First-principles data

[r²SCAN] TlHoTe4 [P4/nbm] (remark: 4f levels left out): theoretical band gap = 0.2 eV
[r²SCAN] ZrTi2Ga4 [I4/mmm]: theoretical band gap = 0.0 eV
[DD-RSH-CAM with spin-orbit coupling] Be4Te3Se [P-4m2]: theoretical band gap = 2.6 eV
[r²SCAN] La2Rh3Ga5 [Ibam]: theoretical band gap = 0.0 eV
[DD-r2SCANH with spin-orbit coupling] MgHfN2 [R-3m]: theoretical band gap = 2.4 eV
[HSE] AgCd2AlSe4 [I-42m]: theoretical band gap = 1.9 eV
[r2SCAN+rVV10] MgIn2Se2S2 [R-3m]: theoretical band gap = 1.6 eV
[HSE] Zn5In2Te8 [C2]: theoretical band gap = 1.8 eV
[HSE] NaBC [P63/mmc]: theoretical band gap = 1.8 eV
[r²SCAN] KBS2 [R-3c]: theoretical band gap = 3.1 eV
[HSE] Li3Zn3Ti6O16 [P21]: theoretical band gap = 1.6 eV
[r²SCAN] Ag2HgGeSeS3 [Pmn2_1]: theoretical band gap = 0.5 eV
[HSE] Sr3Al2O6 [I4/mmm]: theoretical band gap = 3.6 eV [lab value: Sr3Al2O6 (Pa-3): band gap = 6.3 eV]
[r2SCANh] Ca2Si2Sb3P [C2]: theoretical band gap = 1.2 eV
[HSE] Ga4GeAs2Se [I-42m]: theoretical band gap = 1.4 eV
[HSE] CuAlTeSe [Cc]: theoretical band gap = 2.2 eV